Ta2WMo2S10 [Cm] by HSE06+D3(BJ) => density of states within about 0.4 eV of the Fermi level 0.228 states/eV per atom
β-B2O3 [Cmc21], H substituting for O (3-fold site), 1 in 18 by DD-r2SCANH => computed gap between filled and empty levels 4.433 eV, net spin moment of the cell 1 μB, largest spin moment on one atom 0.094 μB
β-YF3-type gadolinium(III) fluoride (010), t_film = 10.4 Å by N12 => net moment 1.75 μB per atom
monoclinic Co₂ScYMg₃ [C2/m, No. 12] by r2SCAN meta-GGA => volume 20.3 Å³ per atom
DyBiV2O8 [I-4m2] by r2SCAN meta-GGA => largest spin moment on one atom 4.859 μB, energy of mixing from DyVO4 and BiVO4 in the I41/amd structure 4.436 meV/atom
orthorhombic ordered PbS₀.₁₂₅Se₀.₈₇₅ [Pmmm, No. 47], neutral antisite S on the Se sublattice (S_Se) (site 3 of 4), 32-atom host supercell by r2SCAN meta-GGA => mean outward shift of the defect site's first shell of neighbours -0.052 Å, largest shift of a host atom 0.071 Å
In7AlAs8 [Pmm2], Si substituting for As (site 5 of 6), 12.5% Si by r2SCAN meta-GGA => lattice constant a 4.251 Å, lattice constant b 8.429 Å, lattice constant c 12.32 Å, mean distance from the doped site to its 4 nearest neighbours 2.617 Å, change in volume per atom -0.432 %
rhombohedral Cd₇Se₂Te₅ [R3m, No. 160], Au substituting for Cd (Au_Cd) (site 4 of 7), 1 of 21 replaced by AM05 (remark: doubtful: the moment doesn't fit the electron count, so bands are partly filled on this k-mesh) => net spin moment of the cell 0.554 μB, largest spin moment on one atom 0.117 μB
monoclinic ordered GaAs₀.₅Sb₀.₅ [P2₁, No. 4] by DFT (PBEsol) => volume 20.5 Å³ per atom
BaMgS2 [Pnma], (100) surface, 3.6 Å film by EV93 => computed band gap 2.10 eV
orthorhombic CoFe₆MnB₄ [Cmm2, No. 35], neutral missing B atom (v_B) (next to 2 B and 8 Fe), 36-atom host supercell by r2SCAN meta-GGA => density of states within about 0.4 eV of the Fermi level 0.515 states/eV per atom, spin polarisation near the Fermi level -34.02 %, net spin moment of the cell 55.37 μB, largest spin moment on one atom 2.812 μB
TiNbSi2As2 [P4mm], V substituting for Ti, 1 in 4 by HSE06 hybrid DFT => substitution energy 0.64 eV